Simulation summary

Within r²SCAN, orthorhombic Ru<sub>3</sub>CrP<sub>2</sub> in Pmc2<sub>1</sub> is found to have a cell volume per atom of 13.2 A^3/atom.

monoclinic C<sub>19</sub>H<sub>18</sub>O<sub>2</sub> in P2<sub>1</sub> was studied in r2SCAN+rVV10, where its 2p-projected electron count per C site in the occupied bands equals 2.8, its DOS-weighted average of E − E<sub>VBM</sub> over occupied C 2p states equals -4.22 eV, its 1s-projected electron count per H site in the occupied bands equals 0.7, its DOS-weighted average of E − E<sub>VBM</sub> over occupied H 1s states equals -5.07 eV, its 2p-projected electron count per O site in the occupied bands equals 4.6 and its DOS-weighted average of E − E<sub>VBM</sub> over occupied O 2p states equals -3.25 eV.

FrAm2F8 in C2/m was studied in r²SCAN, where its magnetic moment equals 1.00 μB/atom.

WBr2Cl2 in C2/m was studied in HSE06, where its maximum absolute site-projected moment within W spheres equals 1.13 μ_B.